CrIr3 (Pm-3m) / r2SCAN+rVV10 / density of states N(E) averaged over approximately E_F ± 0.4 eV: 0.684 states/eV per atom / electron spin polarization in an energy window around E_F: 36.56 % / maximum spin magnetic moment on a single atom: 2.390 μ_B
In2Ag6Au3, (001)-oriented slab, about 10 Å thick (on the ordered crystal's own axes), with Co for the outermost Ag / PBEsol / net magnetic moment μ: 0.26 μ_B/atom
chromium disulfide (R3m), ultrathin sheet, 2 layers / r2SCAN+D3(BJ) / mean distance to the closest neighbouring atom: 2.276 Å / z_max − z_min of the atomic positions: 8.986 Å / mean interlayer spacing ⟨d⟩: 6.075 Å
ZnPdLa2 (P21/m), Al at the Zn position, 1 in 8 / r²SCAN / cell length a: 6.058 Å / lattice constant b: 4.709 Å / lattice parameter c: 8.126 Å / mean distance between the dopant and its 9 nearest neighbours: 3.116 Å / volume change per atom: 0.358 %
Cd4AsSe2I (I-4) / PET-OMat-S (machine-learned potential) / bulk modulus: 36 GPa
InTlNa2S4 (P2/m), neutral vacant Tl site, 32-atom cell / PBEsol / cell spin magnetic moment: 3 μ_B / maximum spin magnetic moment on a single atom: 0.291 μ_B
Ba2GeO2Te2 (P21/m), neutral Ge interstitial, 28-atom cell / DD-RSH-CAM (remark: doubtful) / calculated max. energy gap near E_F: 0.729 eV
Sn3GeS4Se4, neutral S-on-Se antisite (site 3 of 4) in a sheet, 36-atom cell, from the pure elements / vdW-DF-C09 (remark: doubtful: it includes the strain energy of another functional's geometry) / formation energy E_f: -0.32 eV